With r2SCAN+U, we obtain for monoclinic ScZrVF₉ in #10 (remark: the magnetic order is undecided) a magnetic moment per atom of 0.25 μ_B/atom.
With r2SCAN, we obtain for rhombohedral VMo₃ in #166 (non-spin-polarized) a cell volume per atom of 15.0 Å^3/atom.
Calculations on rhombohedral NaAgLu₂Te₄ in #160 with HSE06 yield a calculated direct gap Eg^dir of 2.25 eV and a mass density of 6.60 g/cm³.
Calculations on NbVO3(OH) in Cc with r2SCAN+rVV10 yield a cell volume per atom of 9.9 Å^3/atom.
With HSE06, we obtain for tetragonal SrHgF₄ in #141 a calculated direct gap Eg^dir of 4.43 eV.
With HSEsol, we obtain for tetragonal KCu₂NbS₄ in #111 a magnetic moment per atom of 0.00 μ_B/atom.
Calculations on hexagonal BaCuSb in #194 with PBE yield a magnetic moment per atom of 0.00 μ_B/atom.
With r2SCAN, we obtain for tetragonal BaFe₂Se₄ in #97 a mass density of 4.77 g/cm³ and a cohesive energy (E_coh) of 4.10 eV atom⁻¹.
With PBE, we obtain for cubic TiIrP in #216 a magnetic moment per atom of 0.00 μ_B/atom.
Calculations on cubic TiMnBe₄ in #216 with r2SCAN yield a magnetic moment per atom of 0.17 μ_B/atom.
Calculations on YCrOSe2 in C2/m with r2SCAN yield a mass density of 5.94 g/cm³, an energy relative to competing phases of 36 meV per atom, a cohesive energy (E_coh) of 5.19 eV atom⁻¹ and a Fermi-level density of states of 0.04 per eV per atom.
Calculations on hexagonal LuNi₃Si₂ in #191 with PBE yield a cell volume per atom of 13.7 Å^3/atom.
With PBE, we obtain for monoclinic AgAuTe₄ in #13 an enthalpy of formation of -0.07 eV atom⁻¹.
With PBE, we obtain for tetragonal Cs₅Tl₄I₉ in #139 a magnetic moment per atom of 0.00 μ_B/atom.
Calculations on triclinic Al(OH)₃ in #1 with r2SCAN+rVV10 yield an enthalpy of formation of -1.90 eV atom⁻¹. In the lab, Al(OH)3 (amorphous) shows a formation enthalpy of -305 kcal/mol (298 K).
Calculations on orthorhombic Ba₂PdP₂ in #71 with r2SCAN yield a calculated energy gap of 0.00 eV.
Calculations on monoclinic Na₅BiO₅ in #12 with r2SCAN yield a magnetic moment per atom of 0.00 μ_B/atom.
Calculations on monoclinic Mg₂(OH)₃Br in #11 with PBE yield a magnetic moment per atom of 0.00 μ_B/atom.
With PBE, we obtain for cubic LaTiO₃ in #221 a mass density of 6.31 g/cm³, an energy relative to competing phases of 57 meV per atom, a cohesive energy (E_coh) of 6.95 eV atom⁻¹ and a Fermi-level density of states of 0.43 per eV per atom.
With r2SCAN+U, we obtain for AgVF7 in C2/m a mass density of 3.61 g/cm³ and an energy relative to competing phases of 17 meV per atom.
With r2SCAN+rVV10, we obtain for K2MgHfSe4 in P2/c an enthalpy of formation of -1.56 eV atom⁻¹.
Calculations on hexagonal LiWN₂ in #194 with r2SCAN yield a mass density of 9.46 g/cm³, a cohesive energy (E_coh) of 5.47 eV atom⁻¹ and a Fermi-level density of states of 0.44 per eV per atom.
With r2SCAN+rVV10, we obtain for monoclinic ClF in #8 an enthalpy of formation of -0.34 eV atom⁻¹.
With HSE06, we obtain for rhombohedral Al(SeO₃)Br·6H₂O in #146 a calculated energy gap of 6.09 eV.